1. NiSi [Pnma], interstitial C, under 1 bar each of CH4 and H2, if no compound forms: r²SCAN (remark: not checked against measurements) log10 of the carbon solubility (atoms per host atom) at 100 °C -50.1, log10 of the carbon solubility (atoms per host atom) at 400 °C -25.5, log10 of the carbon solubility (atoms per host atom) at 800 °C -13.8